First-principles data

At the LDA level, a 2D sheet of VZr₂Se₆ shows a DOS within ~0.4 eV of EF of 0.459 states/eV per atom, a spin polarisation in the vicinity of the Fermi level of 74.73 % and a maximum local spin moment of 1.403 μ_B.
At the r²SCAN+SOC level, a neutral vacant Ge site in rhombohedral Al₄RhYGe₂ (space group #166) (simulation box of 32 atoms) shows a DOS within ~0.4 eV of EF of 0.275 states/eV per atom.
At the PBEsol level, phi-In₂Ag shows a DOS within ~0.4 eV of EF of 0.386 states/eV per atom.
According to HSE03, a neutral Ta vacancy (site 2 of 3) in HfTa5C6 (space group P-3m1) (48-atom cell) has a DOS within ~0.4 eV of EF of 0.245 states/eV per atom.